Q: What does HSE06-D3(BJ)//r2SCAN+rVV10 give for the reaction O-[C3H9Si]* + HfCp(NMe2)3 → O-Hf(C5H5)(NMe2)2* + [C3H9Si]NMe2 (HfCp(NMe2)3 = (cyclopentadienyl)tris(dimethylamido)hafnium) at a full inhibitor layer of (dimethylamino)trimethylsilane (bound by SiMe3(NMe2) + H* → SiC3H9* + C2H7N; 2.5 per nm²), less one molecule per cell, on amorphous HfO2 with 6.7 OH/nm² (surface cell area 1.19 nm²) (remark: not checked against measurements; from a constrained structure, not a true saddle; one patch of a glass that a learned potential made; the true top may be higher)?
A: The saddle-point energy relative to the isolated reactants is 0.77 eV and the surface reaction barrier starting from the adsorbed state is 2.08 eV.

Q: What does PBEsol on HSE06 geometries give for an O vacancy with 2 N in place of 2 O beside it (charge +2; 0.8 Å into the amorphous InGaZn4O7 from the interface; nearest its centre are N at 0.4 Å, N at 1.1 Å and Hf at 2.0 Å) in a stack of a-HfO2-coated a-InGaZn4O7 (remark: atoms' shifts narrowly missed their lab check; one small model of the interface; includes a wider rearrangement of the stack; atoms move off their sites)?
A: The defect-induced Hf 4f core-level binding-energy shift without final-state effects, for an individual atom 2.0 Å from the defect centre is -0.04 eV, the defect-induced Zn 2p core-level binding-energy shift without final-state effects, for an individual atom 2.1 Å from the defect centre is 0.31 eV, the defect-induced Ga 2p core-level binding-energy shift without final-state effects, for an individual atom 2.1 Å from the defect centre is 0.37 eV, the defect-induced Zn 2p core-level binding-energy shift without final-state effects, for an individual atom 2.5 Å from the defect centre is 0.24 eV, the defect-induced Zn 2p core-level binding-energy shift without final-state effects, for an individual atom 2.7 Å from the defect centre is 0.48 eV and the initial-state contribution to the defect-induced O 1s binding-energy shift ΔEB of an individual atom 2.9 Å from the defect center (algebraically lower of 2 distinct shifts at that distance) is -0.05 eV.

Q: What does optB88-vdW//rev-vdW-DF2 give for CH3CH(CH3)OH(ads) → CH3C(CH3)OH(ads) + H(ads) on Rh(111) at a CO precoverage of 9.9 nm⁻² (supercell area of 1.01 nm²) (remark: the same calculation in rev-vdW-DF2 missed its lab check on clean surfaces' barriers; the barrier may be too low, as DFT didn't follow the whole path)?
A: The forward barrier Ea,fwd, referenced to the adsorbed reactant is 0.87 eV.

Task: estimate the rev-vdW-DF2 with HSE06 band edges result for Co_Si in zinc-blende GeSi (μi = μi(pure element) for every species) (remark: not checked against measurements).
Answer: formation energy ΔEf with the Fermi level at the center of the bandgap 1.52 eV and q minimizing the formation energy E_f(q) at EF = Eg/2 above the VBM 0.00 e

Task: estimate the HSE06 on r2SCAN geometries result for an O atom (bonded to 1 Ga and 2 Zn at 1.79 to 1.96 Å) in amorphous InGaZnO4 (cooled at 270 K/ps) (defect-free, quenched sample 7) (remark: such values missed their lab check; a learned potential made the glass).
Answer: ¹⁷O quadrupole coupling C_Q (eQV_zz/h) 5.73 MHz

Q: What does ωB97X-D3(BJ) give for gaseous WOF2⁻ (doublet, anion of: difluorooxotungsten)?
A: The W–O separation is 1.706 Å, the central atom–ligand distance d(W–F) is 1.926 Å, the F–W–F angle is 115 ° and the angle subtended at W by F and O is 122 °.

Q: What does rev-vdW-DF2 give for SiH3SiH2* → SiH3* + SiH2* on Ru(10-15) (remark: not checked against measurements; an adsorbate has partly split)?
A: The reaction energy at infinite separation of the adsorbed species is -0.57 eV.

Task: estimate the ωB97M-V//PBE0-D3(BJ) result for the gas-phase reaction Ge(OiPr)4 → Ge(OiPr)3 + OiPr (remark: not checked against measurements).
Answer: bond-breaking enthalpy at 298 K 391.3 kJ mol⁻¹, ΔG_rxn at 298 K and 1 bar 327 kJ mol⁻¹, ΔG_rxn at 500 K and 1 bar 281 kJ mol⁻¹ and ΔG_rxn at 700 K and 1 bar 235 kJ mol⁻¹